First-principles data

[HISS] F on O's site in amorphous InGaZnO4, at an O site originally bonded to Ga at 1.89 Å, Zn at 1.95 Å, In at 2.12 Å (remark: a learned potential made the glass; not checked against measurements; one site in one model): Fermi level, counted upwards from the conduction band minimum, at which the ion takes two electrons and parts into a neutral O vacancy and a distant ion (charge +1) = 0.54 eV